At the AM05 level, trippkeite (copper(II) metaarsenite) shows an elastic constant C33 of 123 GPa, an elastic constant C44 of 6.2 GPa and an elastic constant C66 of 8.1 GPa.
According to optB88-vdW, rock-salt rubidium chloride [Fm3̄m, No. 225] has an elastic constant C33 of 46.2 GPa, an elastic constant C44 of 4.3 GPa and an elastic constant C66 of 4.3 GPa. Measurements on it find a C44 of 4.753 GPa (NaCl type, single crystal, 298 K, adiabatic).
At the PBE level, antifluorite diberyllium boride shows an elastic constant C33 of 263 GPa, an elastic constant C44 of 135 GPa and an elastic constant C66 of 135 GPa.
According to LDA, α-aluminum oxyhydroxide has an elastic constant C33 of 308 GPa, an elastic constant C44 of 99.7 GPa and an elastic constant C66 of 137 GPa.
At the BEEF-vdW level, spinel zinc gallate [Fd3̄m, No. 227] shows an elastic constant C33 of 224 GPa, an elastic constant C44 of 106 GPa and an elastic constant C66 of 106 GPa.
According to MS2, β-dimolybdenum nitride has an elastic constant C33 of 431 GPa, an elastic constant C44 of 42.1 GPa and an elastic constant C66 of 161 GPa.
According to vdW-DF-cx, α-alumina [R3̄c, No. 167] has an elastic constant C33 of 465 GPa, an elastic constant C44 of 143 GPa and an elastic constant C66 of 157 GPa. Measurements on Al2O3 (R-3c) find a C33 of 497 GPa (sapphire (corundum), 298 K), a C44 of 147.4 GPa (α) and a C66 of 170.5 GPa (corundum, single crystal).
According to HSEsol, CuAu-type IrNb has an elastic constant C33 of 540 GPa, an elastic constant C44 of 146 GPa and an elastic constant C66 of 51.3 GPa.